Simulation summary

We ran DFT (PBEsol) on the (11-20) face of ZnNiY2O6 (R-3, No. 148) (8.1 Å film) and found that its surface energy is 1.2 J/m².
We ran hybrid DFT (HSE06) on the (001) surface of NaAlSe2 (C2/m) (5.6 Å film) and found that its surface energy is 0.5 J/m².